{"compound": "SiCl adlayer on the Ni/Si-terminated NiSi(010) surface (b < a < c)", "system": "1.16 nm² surface supercell", "method": "optB88-vdW//rev-vdW-DF2", "remark": "not checked against measurements", "adlayer energy of formation normalized per adsorbate, 0.9 adsorbates per nm², reference gases SiH4, HCl and H2 [eV]": -1.78, "adlayer energy of formation normalized per adsorbate, 6.9 adsorbates per nm², reference gases SiH4, HCl and H2 [eV]": -1.93, "adlayer energy of formation normalized per adsorbate, 7.8 adsorbates per nm², reference gases SiH4, HCl and H2 [eV]": -1.72, "adlayer energy of formation normalized per adsorbate, 8.7 adsorbates per nm², reference gases SiH4, HCl and H2 [eV]": -1.52}
{"compound": "C2H6* → C2H5* + H* on Mo(111)", "method": "r2SCAN+rVV10//rev-vdW-DF2", "remark": "not checked against measurements", "reaction energy relative to isolated adsorbed species, without coadsorbate interactions [eV]": -0.52}
{"compound": "atomic Mo adsorbed on Mo/Si-terminated tetragonal MoSi2(110)", "method": "rev-vdW-DF2", "remark": "this method missed its lab check", "E_f vs. bulk Mo [eV]": 1.89}
{"compound": "amorphous multicomponent oxide with In, Ga and Zn cations in a mole ratio of 3:1:1", "system": "O atom (of a hydroxyl; neighbours Zn at 2.07 Å (which has 5 O), Zn at 2.24 Å (4 O), In at 2.27 Å (6 O); H at 0.982 Å; 0.98 Å from the defect) at interstitial H (charge -1; as a hydroxyl; nearest metals Zn at 2.3 Å, Zn at 2.4 Å, Ga at 2.5 Å, Ga at 2.6 Å and In at 2.6 Å)", "method": "LAK ΔSCF on r2SCAN geometries", "remark": "a learned potential made the glass; it may ionize in a larger cell; metals trap two of the electrons, and in HSE06 such forms are almost never as stable as charge +1; without the cell's charged background, about 0.2 eV higher per unit of positive charge", "ΔBE(O 1s) relative to the O mean in the defect-free film [eV]": 1.57}
{"compound": "wurtzite polymorph of ZnO missing 6.25% of its lattice oxygen with the resulting vacancies uncompensated", "system": "Zn48O45 supercell, zero stress, monodomain", "method": "HSE06", "remark": "not checked against measurements", "piezoelectric stress coefficient e33 [C m⁻²]": 0.98, "piezoelectric stress coefficient e31 [C m⁻²]": -0.44, "piezoelectric stress coefficient e15 [C m⁻²]": -0.32, "substrate-clamped piezoelectric coefficient (e31,f) [C m⁻²]": -0.88}
{"compound": "clean Si(111)-2×2 with adatoms", "system": "band of the Si-H stretch of SiH bonded to three Si (one mode per cell) at the reacting site after the step GeH4(g) → GeH3* + H* (at an adatom and the nearest rest atom (bare Si and bare Si)), 1.5 nm² cell", "method": "r2SCAN+rVV10", "remark": "not checked against measurements; this method's intensities are noisy on Si and Ge, and weak ones by twofold or more; the product may have lower forms", "I_IR per cell (E ⊥ surface) [km/mol]": 8.4}
{"compound": "bare GaAs(111)B-(2×2)", "system": "reaction In(CH3)3(g) → In(CH3)2* + CH3* (dissociative adsorption) at two atoms of one trimer (bare As and bare As), surface cell area 1.66 nm²", "method": "r2SCAN+rVV10", "ΔE_ZPE of the intrinsic activation barrier (adsorbed state → TS) [eV]": 0.00, "ΔZPE of the transition state relative to the separated reactants [eV]": 0.03, "ZPE contribution to the adsorption energy of the precursor state before reaction [eV]": 0.03}
{"compound": "gas-phase dissociation ZrCpMe2 → ZrMe2 + Cp", "method": "PBE0-D3(BJ)//ωB97X-D3(BJ)", "remark": "not checked against measurements; a ground state's spin is unsure", "D_0 [eV]": 4.44}
{"compound": "non-crystalline InGaZnO4", "system": "O atom (bonded to 2 Ga and 1 Zn; 3.66 Å from the defect) at interstitial H (charge -1; as a hydroxyl; nearest metals Ga at 2.4 Å, Ga at 2.5 Å, Zn at 2.8 Å, Ga at 2.9 Å and Ga at 3.1 Å)", "method": "LAK on r2SCAN geometries", "remark": "such values missed their lab check; a learned potential made the glass; metals trap two of the electrons, and in HSE06 such forms are almost never as stable as charge +1", "¹⁷O quadrupolar coupling constant C_Q [MHz]": 5.31}
{"compound": "pair of neutral Sr and Cs atoms in vacuum", "system": "state: lowest found, energy reference: free atoms", "method": "scalar-relativistic ωB97M-V", "remark": "not checked against measurements", "interaction potential at an internuclear distance of 0.8 Å [eV]": 628.1, "interaction potential at an internuclear distance of 0.9 Å [eV]": 407.1, "interaction potential at an internuclear distance of 1 Å [eV]": 277.0, "interaction potential at an internuclear distance of 1.1 Å [eV]": 194.1, "interaction potential at an internuclear distance of 1.2 Å [eV]": 138.4, "interaction potential at an internuclear distance of 1.3 Å [eV]": 99.67}
{"compound": "α-cristobalite SiO2(101) with 4.9 single silanols per nm²", "system": "O atom (in C8H19MoN2O; bonded to H and Mo; accepting an H bond from O) of the adsorbed product of the step O-Mo(NtBu)2(NMe2)* + H2O → O-Mo(NtBu)2(OH)* + HNMe2 (earlier: Mo(NtBu)2(NMe2)2 binds at O-H and loses NMe2 as HNMe2), coverage 0.61 per nm²", "method": "r2SCAN on r2SCAN+rVV10 geometries", "remark": "the product may have lower forms", "atoms-in-molecules (AIM) charge on O in the ground state [e]": -1.21, "q_Bader(O) with the core hole (hole charge included) [e]": -0.81, "increase in the adsorbate's Bader electron population with the core hole (an overestimate of the charge transfer)": 0.15}
{"compound": "porous organosilicate glass (SiCOH) with a CH3:Si ratio of 2:3 (Si27C18O45H54 model)", "system": "one Cl2 molecule, at rest in the lowest-energy site of one cell, centered 2.5 Å from the nearest atom of the pristine glass, shortest contact Cl–H 2.86 Å", "method": "r2SCAN+rVV10", "remark": "the glass is a bond-switching model; for the intact gas, which may also react with the glass", "molecular Bader charge [e]": 0.00, "molecular bond distance d_mol [Å]": 1.991, "maximum atomic displacement of the glass [Å]": 0.46, "strain energy of the glass network [eV]": 0.02}